Calculated properties

gaseous CoCl2(py), name: dichloro(pyridine)cobalt | G0W0@ωB97X-D3(BJ)//ωB97X-D3(BJ) (remark: not checked against measurements) | IE of occupied level 25, numbered from the top with degenerate levels merged: 15.0 eV | IE of occupied level 26, numbered from the top with degenerate levels merged: 15.1 eV | IE of occupied level 27, numbered from the top with degenerate levels merged: 15.6 eV | IE of occupied level 28, numbered from the top with degenerate levels merged: 15.8 eV | IE of occupied level 29, numbered from the top with degenerate levels merged: 16.0 eV | IE of occupied level 30, numbered from the top with degenerate levels merged: 17.2 eV
gaseous nacnac, name: the neutral radical of the N,N'-dimethyl-2,4-pentanediiminato ligand | G0W0@ωB97X-D3(BJ)//ωB97X-D3(BJ) (remark: not checked against measurements) | IE of occupied level 25, numbered from the top with degenerate levels merged: 24.5 eV | IE of occupied level 26, numbered from the top with degenerate levels merged: 28.0 eV | IE of occupied level 27, numbered from the top with degenerate levels merged: 28.3 eV
gaseous TaCl4(dmae), name: tetrachloro(2-dimethylaminoethoxo)tantalum | G0W0@ωB97X-D3(BJ)//ωB97X-D3(BJ) (remark: not checked against measurements) | IE of occupied level 25, numbered from the top with degenerate levels merged: 24.1 eV | IE of occupied level 26, numbered from the top with degenerate levels merged: 24.4 eV | IE of occupied level 27, numbered from the top with degenerate levels merged: 24.7 eV | IE of occupied level 28, numbered from the top with degenerate levels merged: 29.8 eV | IE of occupied level 29, numbered from the top with degenerate levels merged: 31.4 eV
gaseous Mo(acac), name: (acetylacetonato)molybdenum | G0W0@ωB97X-D3(BJ)//ωB97X-D3(BJ) (remark: not checked against measurements; a ground state's spin is unsure) | IE of occupied level 25, numbered from the top with degenerate levels merged: 31.5 eV